formula; system; method; remark; ⟨M–O⟩ bond length of 2-coordinated surface O atoms [Å]; average Bader charge of 2-fold coordinated surface O [e]; ⟨M–O⟩ bond length of 4-coordinated surface O atoms [Å]; average Bader charge of 4-fold coordinated surface O [e]
a free-standing (010) film of 5 cation layers cut from monoclinic (P21/c) Hf0.5Zr0.5O2; Hf and Zr in alternate planes, bare; r2SCAN+rVV10; not checked against measurements; 1.98; -1.24; 2.22; -1.37